First-principles data

HgZnSTe (I2_12_12_1), +0.75% uniaxial strain along [001] by PET-MAD-S 1.6+D3(BJ) (machine-learned potential) => mean atomic volume 26.5 A^3/atom
SnGe3S4 (Pm) by rVV10 => mean atomic volume 23.1 A^3/atom
Sr2BaAl (P4mm) by SevenNet-0 (machine-learned potential) => mean atomic volume 45.1 A^3/atom
ZrAu5Sb (P4/mmm) by rev-vdW-DF2 => mean atomic volume 20.8 A^3/atom